Computed values

When S$_{O}$–Ta$_{Hf}$ in m-HfO$_{2}$ (charge -1, spin 1, on the O site with 3 Hf at a mean 2.08 Å, about C1 symmetry, nucleus: S with 1 Ta at 2.33 Å, 3 Hf at 2.37 to 3.07 Å and 1 O at 2.68 Å, part of the defect, 2.33 Å from the atom with the most spin) is calculated with HSE (remark: the isotropic part lacks core polarization), the isotropic ³³S hyperfine coupling a is -6.86 MHz and the axial ³³S hyperfine coupling b (A∥ = a + 2b) is -0.62 MHz.
When S on P's site next to a vacancy of P in zinc-blende InP in F-43m (charge +1, spin 1/2, about C1 symmetry, nucleus: S with 3 In at 2.58 to 2.61 Å, part of the defect, 6.27 Å from the atom with the most spin) is calculated with PBEsol on HSE06 geometries (remark: this charge is never the stable one; the isotropic part lacks core polarization), the isotropic ³³S hyperfine coupling a is 27.1 MHz and the axial ³³S hyperfine coupling b (A∥ = a + 2b) is 1.01 MHz.
When S$_{C}$–S$_{C}$ in 4H-SiC (4H polytype, charge +1, spin 1/2, on the hexagonal site of C and the quasi-cubic site of C, about Cs symmetry, nucleus: S with 4 Si at 2.12 to 2.29 Å, part of the defect, 2.29 Å from the atom with the most spin) is calculated with r2SCAN on HSE06 geometries (remark: the isotropic part lacks core polarization), the isotropic ³³S hyperfine coupling a is 44.0 MHz and the axial ³³S hyperfine coupling b (A∥ = a + 2b) is 0.93 MHz.